Computed values

A (11-20) thin film of BaGeAs (~9 Å thick) was studied in HSE06 hybrid DFT, where its DOS near EF (about ±0.2 eV) equals 0.315 states/eV per atom. Within r2SCAN+SOC, SnPt₄ (space group No. 87) is found to have a DOS near EF (about ±0.2 eV) of 0.650 states/eV per atom. the (100) Fe₂Y₅ surface (space group No. 15) (t_film = 7.7 Å) was studied in r2SCAN meta-GGA, where its DOS near EF (about ±0.2 eV) equals 1.118 states/eV per atom. Within HSE06 hybrid DFT, the (11-20) Ni₃Pt₂Co surface (space group No. 156) (t_film = 5.3 Å) is found to have a DOS near EF (about ±0.2 eV) of 0.319 states/eV per atom, a spin polarization near EF of 3.54 % and a largest local spin magnetic moment μ_spin of 2.305 μ_B. Within r2SCAN meta-GGA, the (010) surface of Hf2Se3 (space group P21/m) (5.5 Å film) is found to have a DOS near EF (about ±0.2 eV) of 0.342 states/eV per atom. Within HISS, the (10-11) Mo₂W₂Nb₃ surface (space group No. 166) (t_film = 3.8 Å) is found to have a DOS near EF (about ±0.2 eV) of 0.843 states/eV per atom. GaAu₃Mg₄ (space group No. 123) was studied in r2SCAN meta-GGA, where its DOS near EF (about ±0.2 eV) equals 0.269 states/eV per atom. Within r2SCAN+rVV10, the (001) Al₆Ga₂Co surface (space group No. 71) (t_film = 6.2 Å) is found to have a DOS near EF (about ±0.2 eV) of 0.343 states/eV per atom.